{"formula": "CuCr5Se8", "sg": "I-4m2", "case": "Zn substituting for Cr (4-fold site), 1 in 10", "xc": "LDA", "remark": "doubtful: it includes the strain energy of another functional's geometry", "substitution energy [eV]": -1.41}
{"formula": "tetragonal YCuSi", "sg": "#129", "case": "gallium substituting for silicon, 1 out of 8", "xc": "LDA", "remark": "doubtful: it includes the strain energy of another functional's geometry", "substitution energy [eV]": 0.47}
{"formula": "stannite copper cadmium germanium selenide", "sg": "#121", "case": "lithium substituting for cadmium, 1 out of 4", "xc": "r2SCAN", "substitution energy [eV]": -0.86}
{"formula": "ZrIr3B4", "sg": "P63/m", "case": "O substituting for B (6-fold site), 1 in 16", "xc": "PBEsol", "substitution energy [eV]": 0.56}